{"formula": "Ca2O4Pb", "sg": "Pbam", "case": "(101)-oriented surface", "xc": "r2SCAN+rVV10", "surface energy [J/m²]": 1.23}
{"formula": "AlCoFe14", "sg": "Cmmm", "case": "(010)-oriented surface", "xc": "r²SCAN", "surface energy [J/m²]": 2.50}
{"formula": "As3Cd2PSn2", "sg": "C2", "case": "(210)-oriented surface", "xc": "r²SCAN", "surface energy [J/m²]": 0.62}
{"formula": "Cr2Ta", "sg": "P63/mmc", "case": "(10-13)-oriented surface, spin-unpolarized", "xc": "r²SCAN", "surface energy [J/m²]": 3.51}
{"formula": "AlIn3Sb4", "sg": "P-43m", "case": "(100)-oriented surface", "xc": "r²SCAN", "surface energy [J/m²]": 0.61}
{"formula": "Sc2Co3Cu", "sg": "R-3m", "case": "(10-11) surface", "xc": "r²SCAN", "surface energy [J/m²]": 2.08}
{"formula": "BGeTa4", "sg": "P4/mcc", "case": "(210)-oriented surface", "xc": "r²SCAN", "surface energy [J/m²]": 3.05}
{"formula": "N2PtSr2", "sg": "I4/mmm", "case": "(110)-oriented surface", "xc": "r²SCAN", "surface energy [J/m²]": 0.62}
{"formula": "BaC2", "sg": "C2/c", "case": "(10-1)-oriented surface", "xc": "r²SCAN", "surface energy [J/m²]": 0.34}
{"formula": "Cr5SiB2", "sg": "I4/mcm", "case": "(112) surface", "xc": "r²SCAN", "surface energy [J/m²]": 2.76}
{"formula": "CdFe8Mg3", "sg": "R3m", "case": "(01-15)-oriented surface", "xc": "r²SCAN", "surface energy [J/m²]": 1.63}
{"formula": "ilmenite-type Cl3MnNa", "case": "(02-21)-oriented surface", "xc": "r2SCAN+U+rVV10", "surface energy [J/m²]": 0.37}